Au-Ag-In compound Au2AgIn (Pmmn, No. 59) | GGA-PBEsol | energy of formation -0.15 eV/atom
manganese tungsten oxide MnWO4 (P2/c, No. 13) | r²SCAN (remark: not the ground state) | energy of formation -2.31 eV/atom; vs measured: formation enthalpy = -1305 kJ/mol, or -2.254 eV/atom (monoclinic, 298 K)